{"compound": "Pd₅YCaSi₂", "space_group": "P4/mmm, no. 123", "method": "MS1", "density of states within about 0.4 eV of the Fermi level [states/eV per atom]": 0.436}
{"compound": "Bi₄In₈Se₃S", "space_group": "C222, no. 21", "method": "r2SCAN", "calculated band gap [eV]": 0.0}
{"compound": "SrMgAu", "space_group": "Pnma", "system": "(001) surface, 8.9 Å film", "method": "r2SCAN", "surface energy [J/m²]": 0.7}
{"compound": "Al₄CuCo₃", "space_group": "P2/m, no. 10", "system": "(110) facet, thickness t = 9.2 Å", "method": "r2SCAN", "work function [eV]": 4.6}
{"compound": "Hf2N2Se", "space_group": "P63/mmc", "system": "Ge substituting for N, 1 in 16", "method": "rSCAN", "net spin moment of the cell [μB]": 1, "largest spin moment on one atom [μB]": 0.211}
{"compound": "In₂Ag₃Au₂", "space_group": "C2/m, no. 12", "method": "PET-MAD-S 1.6 (machine-learned potential)", "volume [Å³ per atom]": 19}
{"compound": "RbO₈", "space_group": "P4/mmm, no. 123", "system": "neutral rubidium self-interstitial, 36-atom host supercell, Rb-rich regime", "method": "r2SCAN", "remark": "doubtful: it includes the strain energy of another functional's geometry", "formation energy [eV]": -1.9}
{"compound": "RhAgF₄", "space_group": "P2₁/c, no. 14", "system": "neutral fluorine self-interstitial, vs. pure elements, 24 atoms/cell", "method": "PBEsol", "formation energy [eV]": -0.4}
{"compound": "Al₅P₂As₃", "space_group": "C2, no. 5", "system": "(100) facet, thickness t = 13.3 Å", "method": "HSE06", "surface energy [J/m²]": 1.6}
{"compound": "CaSrCsO₆I", "space_group": "R3, no. 146", "method": "r2SCAN", "bulk modulus [GPa]": 72}
{"compound": "Pd4AuCu", "space_group": "P4/mmm", "method": "HSE06", "remark": "doubtful: it includes the strain energy of another functional's geometry", "formation energy [eV per atom]": -0.1}
{"compound": "SnSr₂O₄", "space_group": "P4₂/ncm, no. 138", "system": "tantalum at the tin position, substitution level 1/4", "method": "LDA", "remark": "doubtful: it includes the strain energy of another functional's geometry", "substitution energy [eV]": -2.6}
{"compound": "GaRu₂Ni₂Y₄", "space_group": "Cm, no. 8", "method": "MACE-MPA-0 (machine-learned potential)", "volume [Å³ per atom]": 20}
{"compound": "Ni₂YMgSi₂", "space_group": "P3̄m1, no. 164", "system": "(112̄0) facet, thickness t = 8.1 Å", "method": "PBEsol", "density of states within about 0.2 eV of the Fermi level [states/eV per atom]": 0.642}
{"compound": "ZnIr₇", "space_group": "Fm3̄m, no. 225", "system": "neutral interstitial carbon atom, calculated in a cell of 32 atoms", "method": "r2SCAN", "remark": "doubtful", "density of states within about 0.4 eV of the Fermi level [states/eV per atom]": 0.706}
{"compound": "TiNb4Mo5", "space_group": "P4/mmm", "method": "HSEsol", "density of states within about 0.2 eV of the Fermi level [states/eV per atom]": 0.738}
{"compound": "Zn₂HgSe₂Te", "space_group": "P3m1, no. 156", "system": "neutral antisite selenium on the mercury sublattice, vs. pure elements, 24 atoms/cell", "method": "PBEsol", "formation energy [eV]": 1.7}
{"compound": "Bi₂AcLi₃", "space_group": "P3̄m1, no. 164", "method": "optPBE-vdW", "remark": "doubtful: the gap is so narrow that the bands may be inverted", "hole mass (harmonic mean over directions) [m_e]": 0.209}
{"compound": "AlCu₃", "space_group": "P3m1, no. 156", "system": "(112̄0) facet, thickness t = 5.3 Å", "method": "r2SCAN", "density of states within about 0.2 eV of the Fermi level [states/eV per atom]": 0.384}
{"compound": "FeAs₄", "space_group": "C2/m, no. 12", "system": "sulfur at the arsenic position (next to 3 As and 1 Fe), substitution level 1/24", "method": "SevenNet-l3i5 (machine-learned potential)", "substitution energy [eV]": 0.1}
{"compound": "Nb4C2SiGe", "space_group": "P-6m2", "system": "(11-20) surface, 8.0 Å film", "method": "r2SCAN+D3(BJ)", "work function [eV]": 4.0}
{"compound": "WNbSi₃C₅", "space_group": "P3m1, no. 156", "method": "r2SCAN", "density of states within about 0.4 eV of the Fermi level [states/eV per atom]": 0.281}
{"compound": "GaAl5P3As3", "space_group": "Pm", "system": "neutral P-on-As antisite (site 2 of 3), 24-atom cell, from the pure elements", "method": "HSE06", "remark": "doubtful: it includes the strain energy of another functional's geometry", "formation energy [eV]": -0.2}
{"compound": "M'-TaGdO₄", "system": "(010) facet, thickness t = 10.9 Å", "method": "PBEsol+SOC", "ionization energy [eV]": 7.4}
{"compound": "Ga₂NiCo₂IrMn₂", "space_group": "P4̄m2, no. 115", "method": "r2SCAN", "lattice constant a [Å]": 4.126, "lattice constant c [Å]": 5.819, "density [g/cm³]": 10.36, "mean distance to the nearest neighbour [Å]": 2.509, "mean distance from Ni to its 8 nearest neighbours [Å]": 2.497}
{"compound": "Cu₂Au", "space_group": "I4/mmm, no. 139", "system": "(110) facet, thickness t = 4.3 Å", "method": "r2SCAN", "density of states within about 0.2 eV of the Fermi level [states/eV per atom]": 0.330}
{"compound": "PtNi2Cu3", "space_group": "Cm", "system": "(010) surface, 7.8 Å film", "method": "HSE03", "density of states within about 0.2 eV of the Fermi level [states/eV per atom]": 0.259, "spin polarisation near the Fermi level [%]": -1.69, "largest spin moment on one atom [μB]": 0.995}
{"compound": "Hf₄CN", "space_group": "I4₁md, no. 109", "system": "(100) facet, thickness t = 11.3 Å", "method": "HSE06", "remark": "doubtful: it includes the strain energy of another functional's geometry", "surface energy [J/m²]": 2.4}
{"compound": "PtSSe", "space_group": "P3m1, no. 156", "system": "phosphorus at the sulfur position (site 3 of 4), dopant: P, 8.33%", "method": "optB88-vdW", "density of states within about 0.4 eV of the Fermi level [states/eV per atom]": 0.184}
{"compound": "ZrS₂I₂", "system": "selenium at the iodine position in a sheet, substitution level 1/12", "method": "r2SCAN", "net spin moment of the cell [μB]": 1, "largest spin moment on one atom [μB]": 0.556}
{"compound": "GaPd₂Sr₂", "system": "thin film exposing the (100) face, ≈10-Å-thick layer with the outermost Sr substituted by Ca, indices in the ordered crystal's lattice basis", "method": "HSE06", "density of states within about 0.2 eV of the Fermi level [states/eV per atom]": 0.414}
{"compound": "ReMo₄S₉Te", "space_group": "Cm, no. 8", "method": "r2SCAN+D3(BJ)", "mean spacing of the layers [Å]": 6.317}